| Formula | Space group | System | Theory | Remark | Result |
|---|---|---|---|---|---|
| YPt2GaAl | I-4m2 | - | r2SCAN meta-GGA | - | color coordinate L* 84; CIE a* 1; colour coordinate b* 27; colour coordinate C* (CIELAB) 27 |
| YSc2Al | P4/mmm | - | r2SCAN meta-GGA | - | principal EFG component Vzz at the Y site 4.62 ×10²¹ V/m²; (Vxx − Vyy)/Vzz at the Y site 0.00; principal EFG component Vzz at the Sc site 0.66 ×10²¹ V/m²; (Vxx − Vyy)/Vzz at the Sc site 0.35; Sc quadrupolar coupling magnitude 3.53 MHz; frequency of the uppermost Sc NQR line 0.747 MHz |
| SrPdSn | P-62m | - | r2SCAN meta-GGA | - | principal EFG component Vzz at the Sr site 3.48 ×10²¹ V/m²; (Vxx − Vyy)/Vzz at the Sr site 0.81; Sr quadrupolar coupling magnitude 25.6 MHz; frequency of the uppermost Sr NQR line 4.04 MHz; principal EFG component Vzz at the Sn site 9.92 ×10²¹ V/m²; (Vxx − Vyy)/Vzz at the Sn site 0.46 |
| Ti2NiPdCu2In2 | P-4m2 | - | r2SCAN meta-GGA | metallic, and in good metals electrons carry most of the heat | bulk-to-shear modulus ratio 3.29; longitudinal speed of sound 4.94 km/s; shear wave velocity 2.30 km/s; average sound velocity 2.59 km/s; T_Debye 312 K; κL,min 0.87 W/mK |
| Pd6CuAg2 | Fmmm | - | r2SCAN meta-GGA | - | Re εr at 633 nm wavelength -11; optical dielectric constant (imaginary part, 633 nm) 17 |
| Bi3TaO7 | C2221 | - | r2SCAN meta-GGA | - | hole eff. mass (a direction) 1.6 m_e; hole effective mass along the b axis 2.6 m_e; mh* (∥ c) 5.1 m_e |
| BaPdIn5 | P4/mmm | - | r2SCAN meta-GGA | - | number of electrons in occupied 5p states per In atom 2.0; indium 5p band centre (filled states only, Fermi level at zero) -2.66 eV |
| K2LiIrF6 | Fm-3m | 193Ir Mössbauer spectrum | r2SCAN meta-GGA | - | iridium isomer shift referenced to metallic iridium -3.02 mm/s; Ir Mössbauer ΔEQ 0.00 mm/s |